α-cristobalite SiO2(101) with 4.9 single silanols per nm², C atom (in C7H12NOZr; bonded to 3 H and N; one of 2 alike) of the adsorbed product of the step O-Zr(C5H5)(NMe2)2* + H2O → O-Zr(C5H5)(NMe2)(OH)* + HNMe2 (earlier: ZrCp(NMe2)3 binds at O-H and loses NMe2 as HNMe2), coverage 0.61 per nm²
functional: r2SCAN ΔSCF on r2SCAN+rVV10 geometries
remark: its lab check passed, but had no case like this; the product may have lower forms
C 1s XPS peak position on a binding-energy scale zeroed at the adsorbate-free surface's vacuum level and calibrated with one measured line: 291.07 eV

pristine (001) facet of m-HfO2, C atom (bonded to 2 C and N) of intact adsorbed aniline, adsorbate coverage of 0.95 per nm²
functional: PBEsol ΔSCF on r2SCAN+rVV10 geometries
remark: its lab check passed, but had no case like this; the surface is metastable, as it has a lower form
C 1s XPS peak position on a binding-energy scale zeroed at the adsorbate-free surface's vacuum level and calibrated with one measured line: 291.52 eV

bare (0001)-oriented ruthenium surface, C atom (in C2H6N; bonded to 3 H and N; one of 2 alike) of the adsorbed product of the step SiMe3* → SiMe2* + Me* (earlier: SiMe3(NMe2) dissociates at its bond to NMe2), adsorbate coverage of 0.99 per nm²
functional: r2SCAN ΔSCF on r2SCAN+rVV10 geometries
remark: its lab check passed, but had no case like this; the product may have lower forms
binding energy Eb of the carbon 1s level with respect to the Fermi energy after calibration to one experimental line: 285.26 eV

clean RuAl(110), C atom (in CH3AlCl; bonded to 3 H and Al) of reacted AlMeCl2 (split into CH3AlCl (on Ru) and Cl (on Al and Ru)), adsorbate coverage of 1.00 per nm²
functional: RPBE ΔSCF on r2SCAN+rVV10 geometries
remark: its lab check passed, but had no case like this; other products may be lower
binding energy Eb of the carbon 1s level with respect to the Fermi energy after calibration to one experimental line: 283.20 eV

bare alpha-Al2O3 (0001), C atom (bonded to 3 H and C; one of 2 alike) of intact adsorbed ZnEt2, adsorbate coverage of 0.73 per nm²
functional: HSE06 ΔSCF on r2SCAN+rVV10 geometries
remark: its lab check passed, but had no case like this; at best metastable, as a reacted form is lower
C 1s XPS peak position on a binding-energy scale zeroed at the adsorbate-free surface's vacuum level and calibrated with one measured line: 290.19 eV

bare (110)-oriented molybdenum surface, C atom (in CH3; bonded to 3 H, and to 3 Mo of the surface) of reacted HfCp2Me2 (split into C11H13Hf (on Mo) and CH3 (on Mo)), adsorbate coverage of 0.89 per nm²
functional: r2SCAN ΔSCF on r2SCAN+rVV10 geometries
remark: its lab check passed, but had no case like this; other products may be lower
binding energy Eb of the carbon 1s level with respect to the Fermi energy after calibration to one experimental line: 284.29 eV

Si(100)(2×1) with 0.5 ML OH and 0.5 ML H paired on each dimer, with OH confined to one side of the row, C atom (in C2HF3O2; bonded to 2 O and C, and to Si of the surface) of reacted CF3COOH (inserted into a surface Si-Si bond), adsorbate coverage of 0.85 per nm²
functional: HSE06 ΔSCF on r2SCAN+rVV10 geometries
remark: other products may be lower
C 1s XPS peak position on a binding-energy scale zeroed at the adsorbate-free surface's vacuum level and calibrated with one measured line: 292.44 eV

bare (111)-oriented rhodium surface, C atom (in CHO2; bonded to 2 O, and to Rh of the surface) of reacted HCOOH (split into CHO2 (on Rh) and H (on Rh)), adsorbate coverage of 1.01 per nm²
functional: r2SCAN ΔSCF on r2SCAN+rVV10 geometries
remark: other products may be lower
binding energy Eb of the carbon 1s level with respect to the Fermi energy after calibration to one experimental line: 286.85 eV

bare (111)-oriented iridium surface, C atom (bonded to H and 2 C, and to 2 Ir of the surface) of intact adsorbed RuCp2, adsorbate coverage of 0.98 per nm²
functional: r2SCAN ΔSCF on r2SCAN+rVV10 geometries
remark: its lab check passed, but had no case like this; partly dissociated, with a bond stretched by over 18%; at best metastable, as a reacted form is lower
binding energy Eb of the carbon 1s level with respect to the Fermi energy after calibration to one experimental line: 284.41 eV

bare Co(0001), C atom (in C6H5S; bonded to H and 2 C) of reacted PhSH (split into C6H5S (on Co) and H (on Co)), coverage 1.19 per nm²
functional: RPBE ΔSCF on r2SCAN+rVV10 geometries
remark: its lab check passed, but had no case like this; other products may be lower
binding energy Eb of the carbon 1s level with respect to the Fermi energy after calibration to one experimental line: 284.61 eV

bare β-Si3N4(0001), C atom (bonded to 2 O and C, and to N of the surface) of intact adsorbed acetic acid, coverage 0.67 per nm²
functional: r2SCAN ΔSCF on r2SCAN+rVV10 geometries
remark: its lab check passed, but had no case like this; the surface is metastable, as it has a lower form; at best metastable, as a reacted form is lower
C 1s XPS peak position on a binding-energy scale zeroed at the adsorbate-free surface's vacuum level and calibrated with one measured line: 294.60 eV

bare (111)-oriented copper surface, C atom (bonded to 3 H and C) of intact adsorbed EtOH, adsorbate coverage of 1.14 per nm²
functional: PBEsol ΔSCF on r2SCAN+rVV10 geometries
remark: the hole is probably overscreened in this small cell
binding energy Eb of the carbon 1s level with respect to the Fermi energy after calibration to one experimental line: 285.01 eV